{"formula": "Ru(dmbd)(CO)3 adsorbed on Ru(0001) precovered with 5.0 O per nm²", "case": "1.59 nm² cell, dmbd: 2,3-dimethylbutadiene", "xc": "rev-vdW-DF2", "net QTAIM charge on the adsorbate [e]": -1.06, "ΔWF on adsorption [eV]": -0.82, "maximum harmonic vibrational wavenumber of the adsorbate [cm⁻¹]": 3122}